| crystal | space group | case | method | remark | result |
|---|---|---|---|---|---|
| NbVMoO8 | Cm | - | vdW-DF-cx | - | theoretical largest gap near EF 0.856 eV; theoretical occupied-unoccupied gap 0.856 eV |
| SnGeC₂ | - | free-standing 2D crystal | DFT (PBE) | - | mean in-plane stiffness (2D Young's modulus) 116.1 N/m |
| Ni₃Hf | P6₃/mmc | - | SevenNet-0 (machine-learned potential) | - | cell volume per atom 13 A^3/atom |
| ReSTe | R3m | free-standing 2D crystal, 3L | PBE+D3(BJ) | - | cleavage energy Ecl 0.7 J/m2 |
| TiZrSi₂ | Pmn2₁ | Al(Si) defect (next to 2 Si, 4 Ti and 3 Zr), substitution level 1/16 | r2SCAN+rVV10 | doubtful: it includes the strain energy of another functional's geometry | ΔE_sub 0.8 eV |
| zinc-blende CdTe | F4̄3m | Li(Cd) defect, substitution level 1/16 | DFT (PBEsol) | - | ΔE_sub -0.2 eV |
| Al₃Ga₂PSb₄ | Cm | Va(Al)⁰ defect (next to 4 Sb), cell size N_atoms = 30 | DFT (r2SCAN) | - | avg. 1NN radial relaxation around the defect (+ outward, − inward) -0.312 Å; largest displacement of a host atom 0.328 Å |
| TaVF | Cm | - | DFT-LDA | - | length of lattice vector a 4.373 Å; lattice parameter b 3.058 Å; c 5.823 Å; D_calc 10.76 g cm⁻³; average nearest-neighbor distance 2.113 Å; lattice angle β of the conventional cell 96.17 deg |